Q: What does GGA-PBEsol give for the (110) cubic NaPbIrH6 surface (F-43m) (5.2-Å-thick slab)?
A: The electron affinity is 2.62 eV.

Q: What does HSE give for the (100) orthorhombic RbBaBr3 surface (Pmmn) (12.2-Å-thick slab)?
A: The electron affinity is 1.22 eV.

Task: estimate the HSE result for the (10-10) surface of Na3Ba3PBi2 (P-62m) (14.5 Å film).
Answer: electron affinity 2.40 eV

Q: What does DFT-LDA give for the (010) monoclinic Rb2HOCl surface (P21/m) (4.4-Å-thick slab)?
A: The electron affinity is 1.04 eV.

Q: What does GGA-PBEsol give for N substituting for O (next to 2 Ge and 1 Pd) in a sheet of Pd2GeO6 (1 in 30) (remark: doubtful)?
A: The electron affinity is 6.82 eV.

Task: estimate the r²SCAN result for the (11-20) rhombohedral Sc2Te3 surface (R-3) (14.1-Å-thick slab).
Answer: electron affinity 4.91 eV

Q: What does HLE16 give for the (100) orthorhombic Sr2CdAs2 surface (Cmc21) (6.6-Å-thick slab)?
A: The electron affinity is 3.31 eV.

Task: estimate the r²SCAN result for the (100) surface of MgAc2O4 (I4/mmm) (5.9 Å film).
Answer: electron affinity 1.69 eV

Task: estimate the HISS+SOC result for the (110) surface of InGa2Sb3 (Cmc21) (8.6 Å film).
Answer: electron affinity 3.62 eV

Q: What does HSE give for the (100) orthorhombic Ga2AlSb3 surface (Cmc21) (13.0-Å-thick slab)?
A: The electron affinity is 3.64 eV.

Task: estimate the HISS result for a sheet of CaTlTeI (R3m) (1 layer) (remark: doubtful).
Answer: electron affinity 3.52 eV

Task: estimate the HISS+SOC result for the (100) surface of BaSrW2O8 (I-4m2) (7.8 Å film).
Answer: electron affinity 1.96 eV